Calculated properties

La₃NiZn₃ (Imm2, orthorhombic)
functional: r2SCAN meta-GGA
ΔHf: -0.32 eV per atom

RhPd₄Pt₁₅ (P4/mmm, tetragonal)
functional: r2SCAN meta-GGA
ΔHf: -0.03 eV per atom

CuIrF₆ (P1̄, triclinic)
functional: r2SCAN+U
ΔHf: -1.75 eV per atom

CrMnNiGa (F-43m)
functional: r2SCAN meta-GGA
ΔHf: -0.22 eV per atom

La2RhGa12 (P4/nbm)
functional: r2SCAN meta-GGA
ΔHf: -0.53 eV per atom

L21 GdCu₂In
functional: r2SCAN meta-GGA
ΔHf: -0.32 eV per atom

NaW₂O₂Br₆ (Imm2, orthorhombic)
functional: r2SCAN+U+rVV10
ΔHf: -1.20 eV per atom

YRuSb₂ (P4/nmm, tetragonal)
functional: r2SCAN meta-GGA
ΔHf: -0.72 eV per atom

CrP₂S₇ (C2, monoclinic)
functional: r2SCAN+rVV10
ΔHf: -0.37 eV per atom

TiZn (Pmma, orthorhombic)
functional: r2SCAN meta-GGA
ΔHf: -0.24 eV per atom

Ho₃AlC (Pm3̄m, cubic)
functional: r2SCAN meta-GGA
ΔHf: -0.55 eV per atom

C₁₅H₁₁BrF₃NO₂S (P2₁, monoclinic)
functional: r2SCAN+rVV10
ΔHf: -0.25 eV per atom